Calculations on Nd8Pt9Sb7 (F-43m) with DFT-r2SCAN yield a formation energy from the elements of -1.21 eV per atom. With DFT-r2SCAN, we obtain for rhombohedral Mn$_{3}$MgLi$_{2}$O$_{8}$ (R$\bar{3}$m, no. 166) a formation energy from the elements of -2.29 eV per atom. Calculations on orthorhombic BeCoB (Pnma, no. 62) with DFT-r2SCAN yield a formation energy from the elements of -0.24 eV per atom. With DFT-r2SCAN, we obtain for orthorhombic AlCr$_{3}$B$_{2}$ (Pmmm, no. 47) a formation energy from the elements of -0.30 eV per atom. Calculations on K3Sb2 (P4/mbm) with DFT-r2SCAN yield a formation energy from the elements of -0.51 eV per atom. With r²SCAN+rVV10, we obtain for tetragonal BeFeV$_{2}$As$_{2}$ (P$\bar{4}$m2, no. 115) a formation energy from the elements of -0.30 eV per atom. Calculations on monoclinic B$_{2}$H$_{6}$ (P2$_{1}$/c, no. 14) with r²SCAN+D4 yield a formation energy from the elements of -0.04 eV per atom. Calculations on tetragonal CoKSe$_{2}$ (I$\bar{4}$2d, no. 122) with r²SCAN+rVV10 yield a formation energy from the elements of -0.68 eV per atom. With DFT-r2SCAN, we obtain for CoMnSe2 (R3m) a formation energy from the elements of -0.60 eV per atom. Calculations on Ti2CoNi (P4/mmm) with DFT-r2SCAN yield a formation energy from the elements of -0.36 eV per atom. With DFT-r2SCAN, we obtain for orthorhombic GaAu (Pnma, no. 62) a formation energy from the elements of -0.22 eV per atom. Calculations on TlAuI4 (P21/c) with r²SCAN+rVV10 yield a formation energy from the elements of -0.28 eV per atom. With r²SCAN+U, we obtain for Sr7Fe2O10 (R-3m) a formation energy from the elements of -2.67 eV per atom. With DFT-r2SCAN, we obtain for orthorhombic Ga$_{2}$OsCa$_{6}$ (Immm, no. 71) a formation energy from the elements of -0.14 eV per atom. With HSEsol, we obtain for Cs2NaI3 (Pnma) a formation energy from the elements of -1.57 eV per atom. With r²SCAN+rVV10, we obtain for BeAl2Te4 (I-4) a formation energy from the elements of -0.51 eV per atom. Calculations on Rb4AuCl5 (C2/m) with r²SCAN+rVV10 yield a formation energy from the elements of -1.88 eV per atom. With DFT-PBE, we obtain for Ca5Sn3 (I4/mcm) a formation energy from the elements of -0.65 eV per atom. Calculations on hexagonal ZrBe$_{3}$N$_{3}$ (P$\bar{6}$m2, no. 187) with DFT-r2SCAN yield a formation energy from the elements of -1.27 eV per atom. With DFT-r2SCAN, we obtain for hexagonal LuTlSe$_{2}$ (P6$_{3}$/mmc, no. 194) a formation energy from the elements of -1.52 eV per atom. Calculations on fluorite-type YbF$_{2}$ (without spin polarization) with r²SCANh yield a formation energy from the elements of -4.11 eV per atom. As measured, YbF2 (Fm-3m) has a formation enthalpy of -1184 kJ/mol, or -4.09 eV/atom (298 K). Calculations on rhombohedral FeCaO$_{3}$ (R$\bar{3}$c, no. 167) with DFT-r2SCAN yield a formation energy from the elements of -2.27 eV per atom. With DFT-r2SCAN, we obtain for monoclinic Ga$_{2}$InRb (C2, no. 5) a formation energy from the elements of -0.23 eV per atom. With DFT-r2SCAN, we obtain for orthorhombic ThTlF$_{5}$ (Cmcm, no. 63) a formation energy from the elements of -3.70 eV per atom.